Computed values

crystal	system	theory	remark	result
V_O near the a-Al2O3/a-InGaZn4O7 interface	1.9 Å into the a-Al2O3 from interface 1	HISS	one site in one model; one charge is only metastable; a lower structure may be missing; the same calculation in HSE06 missed its lab check	(+2/0) charge transition level above the a-InGaZn4O7 VBM 4.76 eV
a-InGaZnO (In:Ga:Zn = 2:1:2)	In atom (neighbours O at 2.02, 2.03, 2.14 and 2.22 Å; nearest metal Zn at 2.97 Å; 2.06 Å from the defect) at an O vacancy (charge +1; the missing O was bonded to 1 In, 1 Ga and 1 Zn; nearest metals Ga at 1.7 Å, Zn at 1.9 Å, In at 2.1 Å, Zn at 3.3 Å and In at 3.4 Å)	HSE06 on r²SCAN geometries	not checked against measurements; a learned potential made the glass; this method's Ga and In couplings were 30 to 70% too small in two measured radicals; the isotropic part lacks core polarization; this form is never the stable one in HSE06	isotropic hyperfine constant A_iso of ¹¹⁵In 593 MHz; ¹¹⁵In hyperfine coupling tensor principal component (smallest in magnitude) 554 MHz; middle eigenvalue of the In-115 hyperfine matrix (ordered by magnitude) 556 MHz; largest-magnitude principal value of the ¹¹⁵In hyperfine tensor 670 MHz